First-principles data

Formula; Symmetry; System; Method; Remark; Result
K3BAs2; C2/c, no. 15; Fe_K center, at (0.2, 0.45, 0.98), Wyckoff 8f; r2SCAN+rVV10 with HSE06 band edges; -; "unpaired-electron count n_unp at a net charge of +1 4; unpaired-electron count n_unp at a net charge of 0 3; unpaired-electron count n_unp at a net charge of -1 2"
ScInSe2; R3m, no. 160; Mg_Sc center; r2SCAN+rVV10 with HSE06 band edges; -; "charge-state transition level (0/−) referenced to the VBM 0.00 eV; charge-state transition level (0/−) under the CBM 0.39 eV"
Nb0.5Mo0.5; Im-3m; random alloy; DFT (r2SCAN); -; formation energy per atom -0.1 eV atom⁻¹
Ca2RhPtZn(110) surface; Imm2, no. 44; a half-occupied layer of Zn termination above Ca; DFT (r2SCAN); -; surface energy σ 1.1 J/m^2
MgGa2SiAs4(001) surface; I-42m, no. 121; a half-occupied layer of Ga termination above 2 As, from the bulk band edges; hybrid DFT (HSE06); -; electron affinity 3.7 eV
GaAl(BO3)2(01-12) surface; R-3, no. 148; a half-occupied layer of O termination above a half-occupied layer of B2O2, a half-occupied layer of O and GaAl, from the bulk band edges; DFT (r2SCAN); -; electron affinity 3.0 eV
antifluorite Mg2C; -; B_C center; r2SCAN with HSE06 band edges; -; "unpaired-electron count n_unp at a net charge of +2 3; unpaired-electron count n_unp at a net charge of +1 2; unpaired-electron count n_unp at a net charge of 0 1; unpaired-electron count n_unp at a net charge of -1 0.00"
Na4MgTeO6; C2, no. 5; Na_Mg center; hybrid DFT (HSE06); further charges may be stable; "charge-state transition level (0/−) referenced to the VBM 1.04 eV; charge-state transition level (0/−) under the CBM 3.57 eV"
Ca2P2S6; P21/c, no. 14; Cl_S center, on the 4e position, fractional coordinates 0.08, 0.19, 0.93; hybrid DFT (HSE06); -; "charge-state transition level (+/−) referenced to the VBM 2.10 eV; charge-state transition level (+/−) under the CBM 2.13 eV"
γ-Ca3(PO4)2; -; V_Ca center, 6c site at fractional coordinates (0, 0, 0.2), growth optimized for forming this defect; r2SCAN with HSE06 band edges; further charges may be stable; "formation energy in the +1 charge state with the Fermi level at the valence band maximum 3.57 eV; formation energy in the -1 charge state with the Fermi level at the valence band maximum 3.67 eV; formation energy in the -2 charge state with the Fermi level at the valence band maximum 5.32 eV"
Bi4InS7(010) surface; Cm, no. 8; Bi4InS7 termination above Bi4InS7; r2SCAN+rVV10; -; Δz of surface In (positive away from the slab center) -0.35 Å
YGaO3(001) surface; C2/c, no. 15; O termination above O and O; DFT (r2SCAN); -; surface energy σ 1.2 J/m^2